Simulation summary

MnZn3 [Pm-3m], at the lattice parameters of MnNi3; PBEsol; mean distance to the closest neighbouring atom: 2.478 Å; mean bond length between the Zn site and its 12 nearest neighbours: 2.478 Å
ordered Ga0.5Al0.5Sb [Pmc2_1], +5.4% shear deformation between [100] and [010]; PBE; strain energy per atom: 8.092 meV atom⁻¹; shear component of the stress tensor: 1.585 GPa